tetragonal Ti-Fe-Rh compound Ti₂FeRh [P4/mmm] by DFT-r2SCAN → main component Vzz of the EFG tensor at Rh 4.80 ×10²¹ V/m², ηQ(Rh) 0.00
Sc3Mg2Pd3 [P63/mcm] by DFT-r2SCAN → ε″ (interband, 3 eV) 8.5, ε″ (interband, 5 eV) 6.8
CsRbSrI4 [I4mm] by DFT-HSE06 → calculated Eg 4.57 eV
Ti3WMn2 [P4/mmm] by DFT-r2SCAN → calculated Eg 0.00 eV
K5ReO6 [C2/m] by DFT-r2SCAN → electron band mass 2.10 mₑ
hexagonal TiNbB₄ (titanium niobium boride) [P6/mmm] by DFT-r2SCAN → Ti-3d N(EF) per eV per Ti atom 0.55, Nb-4d N(EF) per eV per Nb atom 0.56, B-2p N(EF) per eV per B atom 0.066
orthorhombic BiCoSe (bismuth cobalt selenide) [Pmn2₁] by DFT-r2SCAN → volume scaling exponent of the magnetic moment 9.24, bulk modulus 82.7 GPa
Zr2Fe3Cu [P63/mmc] by DFT-r2SCAN → plasma frequency 2.20 eV, rms band velocity at the Fermi level 2.01 ×10⁵ m/s, ρ·λ 22.7 ×10⁻¹⁶ Ω m², lowest plasma frequency ωp 2.16 eV, ωp,max 2.23 eV, electrical resistivity times electron mean free path (ρ·λ) for transport along the best axis 19.1 ×10⁻¹⁶ Ω m²
HgCrIO6 [P312] by DFT-r2SCAN → electron band mass 0.43 mₑ
triclinic Fe-Rh-Pt compound Fe₂Rh₄Pt₃ [P1̄] by DFT-HSE06 → calculated Eg 0.00 eV
monoclinic Ba₄CuRe₂O₁₂ (barium copper rhenium oxide) [C2/m] by DFT-r2SCAN → Cu-site μ_spin magnitude (incl. SOC) 0.69 μB, net spin magnetic moment including spin–orbit interaction 1.00 μB per formula unit
C7H9FO3 [P212121] by r²SCAN+rVV10 → 2p orbital population per F atom (occupied states) 5.4, centre of gravity of the occupied F 2p states with respect to the top of the valence band -4.44 eV